First-principles data

When monoclinic Mg$_2$AgZn$_2$Hg (C2/m, No. 12) is calculated with PBEsol, the atomic volume is 17.9 Å3/atom. We ran PET-OMAD-S (machine-learned potential) on Zr2NbVW2 (C2/m) and found that its atomic volume is 18.0 Å3/atom.